Simulation summary

[PBEsol] titanium interfacial diffusion at the coincidence-lattice interface of Mo(110) against Si₃N₄(0001) in its β phase, 15:2 heterointerface supercell, azimuthal angle 19.5°, misfit strain of 3.6% and 1.5% accommodated in Si₃N₄ (remark: the same calculation in r2SCAN missed its lab check; an idealized interface): E(substitutional Ti) − E(most stable Ti state there) = 0.00 eV, ΔE(Ti_Mo–V_Mo) vs. the lowest-energy Ti configuration there = 0.94 eV, excess energy of interstitial or interstitialcy Ti over the most favorable Ti state there = 0.40 eV
[r²SCAN+rVV10] CF₂ on Ge(111) whose top Ge atoms each carry one H, adsorbed without dissociation, 0.80/nm² (remark: at best metastable, as a reacted form is lower in r2SCAN+rVV10): surface deformation energy = 0.46 eV, energy cost of distorting the adsorbate from its free geometry to its adsorbed geometry = 0.05 eV, interaction energy (E_int) of the distorted fragments, adsorbate and surface = -0.79 eV, nonlocal dispersion component of E_ads = -0.13 eV, ΔZPE of adsorption = 0.06 eV, harmonic wavenumber of the highest-frequency adsorbate mode = 1160 cm⁻¹
[harmonic transition-state theory on rev-vdW-DF2] MoNF₅* + H* → MoNF₄* + HF* on the Mo/N-terminated β-Mo₂N(001) surface (remark: this method missed its lab check on barriers; the program warned about an electronic state; the path's real top is probably higher; only an estimate, as no saddle converged): log10(kf/s⁻¹) at 200 °C, per site at unit coverages = -1.5, log10(kf/s⁻¹) at 300 °C, per site at unit coverages = 1.0, log10(kf/s⁻¹) at 400 °C, per site at unit coverages = 2.8, log10 of the backward rate constant in site⁻¹ s⁻¹ at 300 °C and unit coverages = 1.2
[binary-encounter-Bethe (BEB) theory on G0W0 levels//ωB97X-D3(BJ)] gaseous RuCl2Br2, name: dibromodichlororuthenium (remark: not checked against measurements): electron-impact total ionization cross section (TICS) at 70 eV = 20.5 Å², electron-impact total ionization cross section (TICS) at 100 eV = 19.6 Å², electron-impact total ionization cross section (TICS) at 200 eV = 15.2 Å², electron-impact total ionization cross section (TICS) at 500 eV = 8.73 Å², electron-impact total ionization cross section (TICS) at 1000 eV = 5.24 Å²
[r2SCAN] amorphous In-Ga-Zn-O (In:Ga:Zn = 2:1:2), O atom (bonded to 1 Ga and 2 Zn; to 2 Ga and 2 Zn without the defect; 3.56 Å from the defect) at an O vacancy (charge +2; the missing O was bonded to 1 In, 1 Ga and 1 Zn; nearest metals Zn at 2.7 Å, Zn at 2.7 Å, Ga at 2.8 Å, In at 3.1 Å and Ga at 3.6 Å) (remark: not checked against measurements; a learned potential made the glass; includes a lasting rearrangement of the glass; without the cell's charged background, about 0.2 eV higher per unit of positive charge; with the core hole its sign may differ): initial-state chemical shift of the O 1s binding energy from its mean in the defect-free film = -0.77 eV, initial-state chemical shift of the O 1s XPS binding energy from the same atom's defect-free value = -0.92 eV
[r²SCAN ΔSCF on r²SCAN+rVV10 geometries] bare TiN(100), surface N atom (bonded to 5 Ti, and to Si of the adsorbate; 0.3 Å above the adsorbate-free surface's top heavy atom) beside intact adsorbed Si(OEt)4, coverage 0.86 per nm² (remark: its lab check passed, but had no case like this; the hole is probably overscreened in this small cell): binding energy of the N 1s photoemission line (zero at the Fermi level, calibrated using one measured line) = 397.22 eV, N 1s relative binding energy (substrate line set to zero) = 0.00 eV, final-state contribution to the N 1s core-level shift relative to the substrate peak = 0.23 eV
[HSE06] wurtzite OZn, Ag-Ga pair (AgZn–GaZn), charge +1, spin 1/2, about C1 symmetry, nucleus: O with 3 Zn at 1.94 to 1.99 Å and 1 Ag at 2.08 Å, 2.08 Å from the atom with the most spin: p-projected spin magnetization within the atom's PAW sphere = 0.118 electrons
[PBE0-D3(BJ)//ωB97X-D3(BJ)] the gas-phase ligand exchange SiH3N(CH3)2 + In(CH3)3 → SiH2(CH3)(N(CH3)2) + InH(CH3)2 (remark: not checked against measurements): ΔH_rxn at 298 K = -28.8 kJ/mol
[HSE06] interstitial H near the interface of pseudomorphic Si on Si0.75Ge0.25(001), 4.1 Å into the Si0.75Ge0.25 from interface 1, bonded to 2 Si at charge +1, bonded to 1 Si at charge -1 (remark: one site in one model): net magnetic moment (spin only) in charge state -1 = 0.00 μB, nearest-neighbor distance of the H atom, to Si, charge state -1 = 1.635 Å, IAO-based partial atomic charge on H at total charge -1 = -0.22 e
[r2SCAN] Ga₂O₃ (C2/m, no. 12), (111) face, β-gallia-type structure, axes b < c < a, β = 104°, 17.9 Å slab, relaxed in the 1×1 cell, cut between atomic planes 1.16 Å apart, with O outermost on both sides, on one of the slab's two faces, for the outermost O atom (remark: a lower structure may be missing): minimum O–Ga separation (smallest of its 2 different values) = 1.796 Å, longer of the 2 distinct O–Ga nearest-neighbour distances = 1.806 Å
[r²SCAN+rVV10//rev-vdW-DF2] the reaction Al(CH3)2Cl* → Al(CH3)Cl* + CH3* on Al-terminated RuAl(100) precovered with 2.5 acac per nm², 1.61 nm² cell, acac: acetylacetonate (remark: the same calculation in rev-vdW-DF2 missed its lab check on clean surfaces' barriers; the saddle has no imaginary mode on a rigid slab; any barrier to entering the layer is left out): transition-state energy referenced to the vapor-phase reactant = -1.00 eV
[PBEsol] hydroxylated α-Al₂O₃(0001) (15.3 bridging OH/nm²), band of the rock of CH3 bonded to Al (mixed with the bend of OH bonded to two Al; the lower in wavenumber of 2 such; one mode per cell) at the reacting site after the step O-SiMe3* + AlMe3 → O-AlMe2* + SiMe4 (earlier: SiMe3(NMe2) binds at O-H and loses NMe2 as HNMe2), cell covering 1.4 square nanometres (remark: not checked against measurements; the product may have lower forms; less sure, as it couples to atoms that were held; rough, from few k-points): sum of the two in-plane components of the infrared intensity per cell = 48 km/mol
[r²SCAN+rVV10//rev-vdW-DF2] reaction HI* → H* + I* on Ru(0001) precovered with 1.9 (EtCp) per nm², 1.59 nm² of surface per periodic cell (remark: the same calculation in rev-vdW-DF2 missed its lab check on clean surfaces' barriers; the clean surface's value is doubtful; the clean surface's cell may differ in width): change in transition-state energy from the clean surface, with both energies relative to the gas = 0.23 eV
[B2GP-PLYP-D3(BJ)//ωB97X-D3(BJ)] gas-phase dissociative electron attachment e⁻ + Sc(NEtMe)2(OH) → Sc(NEtMe)(OH)⁻ (rearranged) + NEtMe (remark: not checked against measurements): thermodynamic threshold (T = 0 K) = 3.16 eV
[r²SCAN+rVV10 on rescaled rev-vdW-DF2 geometries] atomic N on the Si-terminated C49-TiSi2(021) surface, axes a < c < b, 1.2 N atoms/nm², most stable site (remark: the same calculation in rev-vdW-DF2 missed its lab check on pure metals; the real surface would probably be partly covered by its own adatoms): binding energy of N to the surface with respect to gaseous NH₃ minus 3/2 H₂ (negative when exothermic) = -0.38 eV
[PBEsol on rescaled r²SCAN geometries] Ni₂Si (Pnma, no. 62), Heᵢ migration (remark: not checked against measurements; an unconverged hop may be higher): classical migration barrier in the [010] direction (no zero-point correction) = 0.31 eV, ZPE-corrected migration barrier in the [010] direction (ZPE from r2SCAN) = 0.26 eV
[r²SCAN+rVV10] hydroxylated m-HfO₂(1̄11) (2.3 terminal OH and 2.3 μ-OH per nm²), band of the antisymmetric stretch of H bonded to Hf and Si (mixed with the symmetric stretch of H bonded to Hf and Si; the higher in wavenumber of 2 such; one mode per cell) at the reacting site after the step O-H* + SiH3(NSi2H6) → O-SiH3* + disilazane, cell covering 1.3 square nanometres (remark: the product may have lower forms): fraction of the band's vibrational character from the assigned motion = 63 %
[rev-vdW-DF2 with HSE06 band edges] rhombohedral AlLaO₃, substitutional Ta impurity at the La site (TaLa), atoms exchanged with reservoirs of the pure elements (remark: not checked against measurements): ΔHf (EF = E_VBM + Eg/2) = 4.52 eV, favoured charge state with the Fermi energy at the middle of the band gap = 2 e
[RPBE] single Pd adatom at a close-packed step on vicinal Au(100) (remark: the same calculation in r2SCAN+rVV10 missed its lab check on metal adatoms): adatom adsorption energy at the lower step edge, referenced to the isolated atom (negative if bound) = -2.739 eV
[HSE06] O vacancy in amorphous In–Sc–O with a cation ratio In:Sc of 5:1, averaged over sites (remark: a learned potential made the glass; not checked against measurements): minimum activation energy for a single vacancy jump, charge state +2 = 0.62 eV
[LAK on r²SCAN geometries] amorphous In-Ga-Zn-O (In:Ga:Zn = 2:3:1), O atom (bonded to 2 Ga and 1 Zn; 3.24 Å from the defect) at an O vacancy holding one H (charge +1; as H on metal; the missing O was bonded to 2 In and 1 Ga; nearest metals Ga at 1.9 Å, In at 1.9 Å, In at 2.5 Å, Ga at 2.9 Å and Zn at 3.0 Å) (remark: such values missed their lab check; a learned potential made the glass): ¹⁷O quadrupole coupling C_Q (eQV_zz/h) = 5.29 MHz
[PBEsol on rescaled r²SCAN geometries] Al3Sc (Pm-3m), free-standing 1.3 nm thick (110) film, 9 atomic layers, both faces Al-terminated, with 4.2 Cl atoms/nm² adsorbed in an ordered layer on the top face (remark: not checked against measurements): adsorption energy per Cl atom relative to ½ Cl₂ (negative = bound, no ZPE) = -2.57 eV
[PBEsol] wurtzite-phase BeO, stress-free, uniform polarization reversal through the layered hexagonal structure (remark: not checked against measurements; the saddle didn't fully converge): switching barrier Eb = 297.5 meV per formula unit
[RPBE//rev-vdW-DF2] the reaction Al(CH3CH(CH2)CH3)2(Cp)* → Al(CH3CH(CH2)CH3)2* + (Cp)* on Al-terminated NiAl(100) (remark: the barrier may be far too high, as the path may not begin at the reactant's lowest pose; the path may not begin at the reactant's pose): transition-state energy referenced to the vapor-phase reactant = 0.23 eV